Simulation summary

According to DFT-HSE06, monoclinic Al2Ga4N4SbP (Cm, no. 8) (remark: doubtful: the cell and its end members may not have kept one structure) has an energy of mixing ΔE_mix (reference states: Ga2AlN2P and Ga2AlN2Sb, both in space group Imm2) of 39.30 meV atom⁻¹.